H-saturated Si(100)-2×1 (two H per dimer, one on each Si), band of the Si-H stretch of SiH bonded to three Si (3 modes per cell) at the reacting site after the step Si-H* + SiCl4 → Si-SiCl3* + HCl, 1.2 nm² surface cell
functional: PBEsol
remark: the product may have lower forms
intensity-weighted harmonic frequency ΣI_iω_i/ΣI_i: 2115 cm-1

OH-terminated amorphous SiO<sub>2</sub> (4.1 OH nm⁻²), band of the O-H stretch of OH bonded to Si (2 modes per cell) at the reacting site before the step O-H* + Si(nPr)(OMe)3 → O-Si(nPr)(OMe)2* + MeOH, 1.5 nm² surface cell
functional: r²SCAN+rVV10
remark: such values missed their lab check in r2SCAN+rVV10; one small patch, and a learned potential made the glass
intensity-weighted harmonic frequency ΣI_iω_i/ΣI_i: 3843 cm-1
ν<sub>anh</sub> (Morse estimate): 3657 cm-1
harmonic wavenumber with deuterium substituted for hydrogen: 2799 cm-1

hydroxylated monoclinic HfO2(-111), with 2.3 terminal OH and 2.3 bridging OH per nm², band of the bend of OH bonded to two Hf (the highest in wavenumber of 4 such; one mode per cell) at the reacting site after the step O-H* + SiMe3(NMe2) → O-SiMe3* + HNMe2, 1.3 nm² cell
functional: r²SCAN+rVV10
remark: such values missed their lab check in r2SCAN+rVV10; the product may have lower forms
ω<sub>harm</sub>: 1054 cm-1
harmonic wavenumber with deuterium substituted for hydrogen: 765 cm-1

β-Si<sub>3</sub>N<sub>4</sub> (P6<sub>3</sub>/m), defect pair of C at the Si position and B at the Si position, charge 0, C1 symmetry, local vibrational mode: the 3rd highest of 5, in a phonon gap
functional: r²SCAN
remark: its lab check passed, but had no case like this
harmonic vibrational wavenumber: 825 cm-1
harmonic LVM frequency for ¹⁰B instead of ¹¹B at the defect B site: 829 cm-1